Simulation summary

With r2SCAN, we obtain for a complex of S incorporated on the O sublattice and Zr incorporated on the Hf sublattice in m-HfO$_{2}$ (remark: S_O–Zr_Hf(+6) has rearranged away from the named sites; S_O–Zr_Hf(+6) may not be converged) a metastable (+6/+5) level relative to the valence band maximum of 0.59 eV.